Computed values

When an ordered monolayer of the silanetriol C6H7F9O3Si (O-H* + R-Si(OH)3 → O-Si(OH)2R* + H2O, R = 1H,1H,2H,2H-perfluorohexyl) on 4H-SiC(0001):OH, with a 1:1 ratio of OH to top-layer Si atoms (packing density 2.44 molecules/nm², 1 per supercell) is calculated with r2SCAN+rVV10 on rev-vdW-DF2 geometries (remark: this kind of calculation missed its lab check; on the hexagonally stacked one of this polytype's two terraces; such changes were mostly too negative; the silanes aren't cross-linked; the uncoated slab has two close forms, which differ in work function), the ΔΦ (vacuum level shift, no band bending) is 1.70 eV. We ran optB88-vdW on rev-vdW-DF2 geometries on an ordered monolayer of the alkene C9H10 (Ge-H* + R-CH=CH2 → Ge-CH2CH2R*, R = benzyl) on H–Ge(100)-2×1 (two H per dimer, one on each Ge) (packing density 3.13 molecules/nm², 2 per supercell) (remark: this kind of calculation missed its lab check; such changes were mostly too negative) and found that its ΔΦ (vacuum level shift, no band bending) is -0.67 eV.